## VAu3NaTe4 (space group P-43m, #215)
rMS-RPBEl results
total magnetic moment per atom: 0.1 μB/atom

## Al7Ni3Pt2Co2 (space group P4/mmm, #123), under biaxial strain of -1% in the (001) plane
SevenNet-0 (machine-learned potential) results
E_strain: 0.675 meV/atom
mean in-plane normal stress in the tension-positive convention: -0.867 GPa